Formula	Symmetry	System	Theory	Remark	Result
Co3Ge4La2Mn	C222, orthorhombic	-	DFT (PBEsol)	doubtful	N(E) within ~0.4 eV of EF 0.759 states/eV per atom; spin polarization near EF -14.20 %; G_Hill 61.88 GPa; Hill Young's modulus EH 157.0 GPa; highest Γ-point phonon frequency of the simulation cell 299.6 cm^-1; highest spin magnetic moment among all atomic sites 1.796 μB
HfN6Nb3Ta2	P-6m2, hexagonal	-	DFT (PBEsol)	-	N(E) within ~0.4 eV of EF 0.229 states/eV per atom; G_Hill 201.9 GPa; Hill Young's modulus EH 504.8 GPa; elastic tensor component C11 613.8 GPa; elastic tensor component C12 222.6 GPa; elastic tensor component C13 176.1 GPa
Ag2B	Fm-3m, cubic	-	PBEsol+D3(BJ)	-	N(E) within ~0.4 eV of EF 0.407 states/eV per atom
WTe3Se8	R-3m	at 4 GPa	r2SCAN+SOC	-	N(E) within ~0.4 eV of EF 0.362 states/eV per atom
GeNi2PdPtSi	P4mm, tetragonal	-	optB88-vdW	-	N(E) within ~0.4 eV of EF 0.219 states/eV per atom
N3TaTi2	P31m, trigonal	-	r2SCAN meta-GGA	-	N(E) within ~0.4 eV of EF 0.654 states/eV per atom
AlGa3In2P4Sb2	Cm, monoclinic	-	OFR2	-	N(E) within ~0.4 eV of EF 0.058 states/eV per atom
F5Se2Si	C2/m, monoclinic	-	rVV10	-	N(E) within ~0.4 eV of EF 0.155 states/eV per atom; G_Hill 17.04 GPa; Hill Young's modulus EH 44.19 GPa; Hill-averaged Poisson ratio 0.296